Computed values

Q: What does evGW0@r2SCAN give for AgAuCdSiS4 in I-4?
A: The theoretical VBM–CBM gap is 1.68 eV.

Task: estimate the B1WC result for TiSn2S4Se2 in C2/m.
Answer: theoretical VBM–CBM gap 0.81 eV

Task: estimate the r2SCAN result for KP3O8 in C2/m.
Answer: theoretical VBM–CBM gap 5.65 eV

Q: What does WC give for IrRu7 in Fm-3m (lattice fixed to that of IrNi7)?
A: The theoretical VBM–CBM gap is 0.00 eV.

Q: What does r2SCAN give for Nb3VO8F4 in Pmm2 (lattice fixed to that of TaNb3O8F4)?
A: The theoretical VBM–CBM gap is 1.77 eV.

Q: What does HSE06 give for rhombohedral LaFeO3 (uniaxial [11-20] strain of +1%) (remark: doubtful: the cells may differ in a second way, such as a distortion that only some of them made, so their differences needn't come from the stated change)?
A: The theoretical VBM–CBM gap is 1.86 eV.

Q: What does B3PW91 give for SiSn in P63mc?
A: The theoretical VBM–CBM gap is 1.20 eV.

Task: estimate the r2SCAN+rVV10+SOC result for AgZnIn2 in R-3m (biaxially strained by +2.4% in the (0001) plane).
Answer: theoretical VBM–CBM gap 0.00 eV

Task: estimate the DSH result for AsN9 in R-3.
Answer: theoretical VBM–CBM gap 6.16 eV

Q: What does HSE06 give for K2SI3Br3 in Fmm2 (biaxially strained by +2.4% in the (001) plane)?
A: The theoretical VBM–CBM gap is 1.53 eV.

Task: estimate the HSE06 result for SrNiPt3S5O3 in Cm.
Answer: theoretical VBM–CBM gap 1.28 eV

Q: What does PBEsol+SOC give for W5Rh in P4/mmm?
A: The theoretical VBM–CBM gap is 0.00 eV.